DFT results

indium(II) sulfide, antimony incorporated on the sulfur sublattice in a sheet, 25% Sb by PBE+D4 (remark: doubtful) -> work function φ 6.15 eV
cadmium hafnate (Cm, monoclinic), neutral vacancy on the oxygen sublattice (site 3 of 6), 30-atom cell, from the pure elements by r2SCAN+D3(BJ) (remark: doubtful: it includes the strain energy of another functional's geometry) -> ΔEf 4.95 eV
Ga1 In1 P1 Sb1 (Pm, monoclinic), cadmium incorporated on the indium sublattice (site 1 of 2), 1 in 8 by PET-OMat-S+D3(BJ) (machine-learned potential) -> substitutional energy 0.25 eV
C1 N1 Ti4 (I-4m2, tetragonal), (100) facet, 6.2 Å film by GGA-PBEsol -> ⟨dNN⟩ 2.032 Å, distance between the top and bottom atomic planes of the slab 4.387 Å, minimum nearest-neighbour distance 1.976 Å